Calculated properties

Rb2MgCrH6 (P-3m1) was studied in PBEsol+DMFT, where its maximum dynamically screened moment of a d shell in the paramagnetic state equals 2.213 Bohr magnetons and its largest equal-time local magnetic moment of any d shell equals 2.496 Bohr magnetons.
Within PBEsol+DMFT, Li2MgRuO4 (P2/m) is found to have a maximum dynamically screened moment of a d shell in the paramagnetic state of 1.685 Bohr magnetons and a largest equal-time local magnetic moment of any d shell of 2.037 Bohr magnetons.